First-principles data

According to PBE0-D3(BJ)//ωB97X-D3(BJ), the gas-phase ion-pair formation e⁻ + GaOI → GaI⁺ + O⁻ + e⁻ (remark: not checked against measurements) has a thermochemical threshold energy at 0 K of 10.74 eV.
At the HISS level, O vacancy decorated with 2 H atoms near the amorphous HfO2/amorphous InGaZn4O7 interface (1.8 Å from interface 1 on the amorphous HfO2 side) (remark: one site in one model; one charge is only metastable; the same calculation in HSE06 missed its lab check) shows a transition level above valence band of amorphous InGaZn4O7 (+2/0) of 3.98 eV.
At the ωB97X-D3(BJ) level, the transition state of the gas-phase abstraction Cu(iPr-amd) + CH3 → Cu(CH3CH(CH2)NC(CH3)NCH(CH3)CH3) + CH4 (doublet path; iPr-amd: N,N'-diisopropylacetamidinate) shows a C-H distance (breaking bond) of 1.41 Å, a C-H Mayer bond order (breaking bond) of 0.49, a C-H distance (forming bond) of 1.36 Å and a C-H Mayer bond order (forming bond) of 0.51.
According to RPBE//r2SCAN+rVV10, the reaction O-H* + SiMe3Cl → O-SiMe3* + HCl (first ligand exchange) on OH-terminated α-Al2O3(0001) with a bridging-OH coverage of 15.3 per nm² (1.37 nm² surface cell) (remark: r2SCAN+rVV10 missed its lab check on barriers; a lower path may exist) has an activation barrier (from the adsorbed state) of 2.14 eV, a transition-state energy (relative to the separated reactants) of 2.31 eV and an overall barrier (largest rise from any state to a later one, desorption included) of 2.31 eV.
According to r2SCAN+rVV10, SiH2(NEt2)2 adsorbed on TiN(111), with a full layer of O in the places of the next N (associative (non-dissociative) adsorption at 0.68 nm⁻²) (remark: an idealized termination; at best metastable, as a reacted form is lower in r2SCAN+rVV10; a bond of the surface opens) has a shortest bond from adsorbate N to surface Ti of 2.12 Å, a largest change in Si-N bond length on adsorption of 0.138 Å, a largest change in C-N bond length on adsorption of 0.050 Å and a largest change in Si-H bond length on adsorption of -0.010 Å.
At the PBEsol on HSE06 geometries level, Al on Ga's site next to a vacancy of Ga in wurtzite GaN (P63mc) (charge -1, spin 1, about C1 symmetry, nucleus: Ga with 4 N at 1.92 to 1.96 Å, 1.92 Å from the atom with the most spin, the 2nd highest in isotropic coupling's size of 3 such) shows a quadrupole coupling eQVzz/h of ⁶⁹Ga of 11.1 MHz and a net spin on the atom (in its Voronoi cell) of -0.002 electrons.
According to r2SCAN+rVV10, a polar Pca2_1 Hf0.5Zr0.5O2(001) slab between the (110) faces of two tungsten electrodes shorted together (8 cation planes thick, ordered alloy, bcc W strained to fit the film, abrupt single-domain model, polarization counted from cubic fluorite, with 1/6 O added for each outermost cation at its top interface, polarized away from the top interface, planes counted from the interface that the polarization points away from) (remark: not checked against measurements) has a density of states at the Fermi level in cation plane 1 of 0.073 per eV per cation, a density of states at the Fermi level in cation plane 2 of 0.0032 per eV per cation, a density of states at the Fermi level in cation plane 3 of 0.00022 per eV per cation, a density of states at the Fermi level in cation plane 4 of 2e-05 per eV per cation, a density of states at the Fermi level in cation plane 5 of 5.6e-05 per eV per cation and a density of states at the Fermi level in cation plane 6 of 0.00063 per eV per cation.
According to HSE06 on r2SCAN+rVV10 geometries, the 180° domain wall on (10-10) in wurtzite Al0.574Mg0.213Hf0.213N (the zigzag inversion boundary IDB*, one random arrangement of 216 sites) (remark: not checked against measurements) has a wall energy of 177 mJ/m² and a mean barrier for the wall to move one step, held flat of 237 mJ/m².
According to transition-state theory on HSE06-D3(BJ)//r2SCAN+rVV10, the reaction SiH4(g) + H* → SiH3* + H2(g) (exchange with a surface group; the molecule's Si atom gives one of its own H atoms to the leaving group, and takes the surface's) at a surface Ge atom on H-terminated Ge(001)-(2×1) (2.56 nm² surface cell) (remark: not checked against measurements) has a log10 of the rate of crossing the barrier in s⁻¹ (from the gas at 1 Torr, per free site, 300 °C) of -13.5, a log10 of the rate of crossing the barrier in s⁻¹ (from the gas at 1 Torr, per free site, 400 °C) of -10.6, a log10 of the rate of crossing the barrier in s⁻¹ (from the gas at 1 Torr, per free site, 500 °C) of -8.5, a log10 of the rate constant of crossing the barrier in s⁻¹ (from the adsorbed state, 300 °C) of -7.0, a log10 of the rate constant of crossing the barrier in s⁻¹ (from the adsorbed state, 400 °C) of -3.8 and a log10 of the rate constant of crossing the barrier in s⁻¹ (from the adsorbed state, 500 °C) of -1.5.
At the HSE06 on r2SCAN geometries level, an O atom (neighbours Zn at 2.00 Å (which has 3 O), In at 2.19 Å (6 O), In at 2.30 Å (5 O), In at 2.41 Å (5 O); 2.95 Å from the defect) at an O vacancy (charge +1; the missing O was bonded to 1 In and 2 Zn; nearest metals Zn at 2.1 Å, Zn at 2.2 Å, In at 2.2 Å, Zn at 3.5 Å and In at 5.0 Å) in amorphous InGaZnO4 with a low mass density of 5.24 g cm⁻³ (remark: a learned potential made the glass; this form is never the stable one in HSE06) shows a net s spin on the atom (in its PAW sphere) of 0.014 electrons and a net p spin on the atom (in its PAW sphere) of 0.068 electrons.
According to CCSD(T)//ωB97X-D3(BJ), the protonolysis reaction AlH(CH3)2(g) + H2O2(g) → Al(CH3)2(OOH)(g) + H2(g) (remark: the same calculation in ωB97M-V missed its lab check on activation energies) has an activation enthalpy at 298 K (from separated reactants, singlet path) of -19.7 kJ/mol.
According to rev-vdW-DF2, Ru(acac)(CO) adsorbed on Al-terminated RuAl(100) (acac: acetylacetonate) has a shortest bond from adsorbate Ru to surface Al of 2.33 Å, a shortest bond from adsorbate O to surface Al of 1.79 Å, a longest Ru-C bond length within the adsorbate of 2.26 Å, a longest C-C bond length within the adsorbate of 1.51 Å and a longest C-O bond length within the adsorbate of 1.35 Å.
According to RPBE//r2SCAN+rVV10, the reaction Ge (second layer) + Si (top layer) → Ge (top layer) + Si (second layer) (direct exchange between the top two layers; the two bonded atoms swap places directly, with no adatom or vacancy to help) on clean Si(001)-(2×1) surface (2.36 nm² surface cell) (remark: not checked against measurements; a bare dimer is flat rather than buckled in some state) has a reaction energy of -0.19 eV and a reaction energy (to the product, at the best site found) of -0.41 eV.
At the transition-state theory on PBE0-D3(BJ) level, the gas-phase reaction SnCl3(NHMe) → SnHCl3 + HN=CH2 (remark: not checked against measurements) shows a log10 of the high-pressure rate constant in s⁻¹ (200 °C) of -15.1, a log10 of the high-pressure rate constant in s⁻¹ (300 °C) of -10.2 and a log10 of the high-pressure rate constant in s⁻¹ (400 °C) of -6.8.
According to r2SCAN+rVV10, the etch step (*O)3SiH + HCl(g) → (*O)3SiCl + H2(g) (HCl replacing H) on α-cristobalite SiO2(101) with 4.9 Si-H per nm² (1.63 nm² surface cell) has a Si-Cl distance at the transition state (a bond that the reaction forms) of 2.63 Å, a H-H distance at the transition state (a bond that the reaction forms) of 0.93 Å, a Cl-H distance at the transition state (a bond that the reaction breaks) of 1.63 Å, a Si-H distance at the transition state (a bond that the reaction breaks) of 1.66 Å and a lower bound on the transition state's imaginary frequency of 723 cm-1.
According to HSE06, F_i defect in amorphous In-Ga oxide, cation ratio In:Ga = 1:2 (mean over 5 sites with 1 In + 1 Ga around the defect's anion, Fermi level at the conduction band minimum, against ½F2) (remark: a learned potential made the glass; not checked against measurements) has a formation energy (charge -1) of -3.29 eV.